DFT results

We ran HSE06 on Ge replacing Ga, plus added H, near the interface of an amorphous Al2O3 layer on amorphous InGa3Zn2O8 (a-InGa3Zn2O8 side of interface 1, d = 2.1 Å) (remark: one site in one model) and found that its total spin magnetization in charge state 0 is 0.00 Bohr magnetons.
We ran HSE06 on an O vacancy with 2 Al in place of 2 Hf beside it near the interface of amorphous HfO2 on amorphous In2O3 (1.0 Å into the amorphous HfO2 from interface 1) (remark: one site in one model) and found that its total spin magnetization in charge state 0 is 0.00 Bohr magnetons.